tetragonal Hf4AlSi (I422, No. 97) by DFT-r2SCAN → magnitude of the Al quadrupole coupling constant 10.0 MHz, highest nuclear quadrupole resonance frequency of aluminum 3.00 MHz, V_zz(Si) 1.88 ×10²¹ V/m², EFG asymmetry parameter η at the Si site 0.00
SrMn2AsP (I4mm) by DFT-r2SCAN → number of electrons in occupied 3p states per P atom 4.5, band center ε_3p − E_VBM of occupied P states -3.23 eV